Q: What does PBE0@PBE give for the (001) surface of SiGe in C2/m (13.4 Å film, hydrogen-capped)?
A: The conduction band minimum below the vacuum level is 3.14 eV.

Task: estimate the AM05 result for a (010)-oriented slab of cadmium orthostannate (about 10 Å thick).
Answer: conduction band minimum below the vacuum level 5.16 eV

Task: estimate the r2SCAN+rVV10 result for a neutral lithium antisite on the rhodium site (14-fold site) in rhombohedral Li2ZrRh4Bi in R-3m (32-atom cell).
Answer: N(E) within ~0.4 eV of E_F 0.349 states/eV per atom

Q: What does PBE+D3(BJ) give for an isolated sheet of rhombohedral tungsten disulphide (2 layers)?
A: The electron band mass is 0.68 m_e.

Task: estimate the DFT-LDA result for monoclinic HfTiSe4 in C2/m (remark: doubtful: it includes the strain energy of another functional's geometry).
Answer: formation energy -1.22 eV/atom

Q: What does PBE0@PBE give for monoclinic rubidium fluorosulfite in P21/m?
A: The calculated min. direct gap is 6.513 eV.

Q: What does DFT (PBEsol) give for monoclinic Tl2BiSbSe4 in C2/m?
A: The unit-cell parameter a is 14.94 Å, the b lattice parameter is 4.197 Å, the length of lattice vector c is 7.270 Å, the mass density is 7.789 g cm⁻³, the average nearest-neighbor distance ⟨d_NN⟩ is 2.966 Å and the cell angle beta (conventional cell) is 99.31 degrees.

Task: estimate the DFT (PBE) result for Ga substituting for Sn (next to 4 S and 2 Se) in Sn2S3Se in Ima2 (1 in 8) (remark: doubtful).
Answer: total magnetization of the cell 0.001 Bohr magnetons and max. atomic spin moment m_s 0.000 Bohr magnetons

Task: estimate the rSCAN result for a neutral titanium monovacancy in cubic titanium monohydride in Fm-3m (54-atom cell, H-rich) (remark: doubtful: it includes the strain energy of another functional's geometry).
Answer: ΔE_f 0.96 eV

Task: estimate the DFT-LDA result for the orthorhombic HfTiGe2 (010) surface in Amm2 (3.8 Å film).
Answer: N(E) within ~0.2 eV of E_F 1.264 states/eV per atom

Task: estimate the DFT (PBEsol) result for trigonal Au2CuSn3 in P-3m1 (remark: without LO-TO splitting).
Answer: ω_max(Γ) 211 1/cm

Task: estimate the hybrid DFT (HSE06) result for a zinc dopant on an antimony site in a sheet of BiSbSeTe2 (14.3% Zn) (remark: doubtful).
Answer: total magnetization of the cell 1 Bohr magnetons

Q: What does DFT (PBEsol) give for tetragonal LaMnAs in P4/nmm (remark: without LO-TO splitting)?
A: The ω_max(Γ) is 278 1/cm.

Task: estimate the MACE-MPA-0 (machine-learned potential) result for monoclinic ScInGa3AlN6 in Cm.
Answer: volume per atom 12.7 Å³ per atom

Q: What does SevenNet-0 (machine-learned potential) give for In2GaP2As in P3m1?
A: The volume per atom is 25.5 Å³ per atom.

Task: estimate the DFT (PBEsol) result for a neutral nitrogen monovacancy (site 1 of 3) in trigonal NbMo3CN3 in P3m1 (32-atom cell, from the pure elements).
Answer: ΔE_f 2.39 eV

Q: What does PET-OMat-S (machine-learned potential) give for cubic WSi3C4 in P-43m?
A: The formation energy is 0.20 eV/atom.

Q: What does PET-MAD-S 1.6 (machine-learned potential) give for Ta6B4AlSi in C2/m (remark: doubtful: the cell and its end members may not have kept one structure)?
A: The excess enthalpy over a mechanical mixture of P-3m1 Ta3B2Si and P-3m1 Ta3B2Al is 10.28 meV per atom.

Q: What does DFT-LDA give for the hexagonal RuNiAl6 (11-20) surface in P-6m2 (4.2 Å film)?
A: The N(E) within ~0.2 eV of E_F is 0.373 states/eV per atom.

Task: estimate the r2SCAN+rVV10 result for Ga substituting for Al (11-fold site) in delta-Al3Ni2 in P-3m1 (1 in 18).
Answer: N(E) within ~0.4 eV of E_F 0.275 states/eV per atom

Task: estimate the rev-vdW-DF2 result for an isolated sheet of monoclinic W2SeTe3 in C2/m (1 layer) (remark: doubtful).
Answer: conduction band minimum below the vacuum level 3.92 eV

Q: What does DFT (PBE) give for the tetragonal MoGeSi (110) surface in I4mm (9.1 Å film) (remark: doubtful: it includes the strain energy of another functional's geometry)?
A: The surface energy γ is 1.90 J m⁻².

Q: What does DFT (PBE) give for neutral hydrogen at an interstitial site in tetragonal hafnium titanate in P-421m (24-atom cell)?
A: The maximum host-atom displacement is 0.254 Å.

Task: estimate the DFT (PBEsol) result for the tetragonal YPbPS (110) surface in P4/mmm (11.5 Å film) (remark: doubtful).
Answer: N(E) within ~0.2 eV of E_F 0.097 states/eV per atom

Task: estimate the Stillinger-Weber (force field) result for tetragonal Cd2STe in P-4m2.
Answer: volume per atom 29.1 Å³ per atom

Task: estimate the SevenNet-l3i5+D3(BJ) (machine-learned potential) result for Ge3SiO8 in C2/m.
Answer: volume per atom 9.1 Å³ per atom

Q: What does r2SCAN+rVV10 give for Al substituting for Sn in inverse spinel Mg2SnO4 in Imma (1 in 4) (remark: doubtful: it includes the strain energy of another functional's geometry)?
A: The ΔE_sub is -1.07 eV.

Task: estimate the DFT (PBEsol) result for B2 IrAl in Pm-3m (remark: doubtful).
Answer: N(E) within ~0.2 eV of E_F 0.236 states/eV per atom

Q: What does DFT (r2SCAN) give for the (11-20) surface of B2NP in P3m1 (8.6 Å film)?
A: The calculated min. direct gap is 1.183 eV.

Task: estimate the DFT (PBEsol) result for the (100) surface of BiCuSeO in P4/nmm (3.9 Å film).
Answer: valence band maximum below the vacuum level 3.87 eV

Task: estimate the LDA+U result for V substituting for W (next to 6 S) in W2S3Se in P3m1 (25% V).
Answer: total magnetization of the cell 1 Bohr magnetons and max. atomic spin moment m_s 1.123 Bohr magnetons

Q: What does DFT (PBE) give for the orthorhombic Ni2GeSi (010) surface in Pmc21 (5.7 Å film)?
A: The average nearest-neighbor distance ⟨d_NN⟩ is 2.283 Å, the height difference between the highest and lowest nuclei in the film is 4.181 Å and the minimum interatomic distance is 2.240 Å.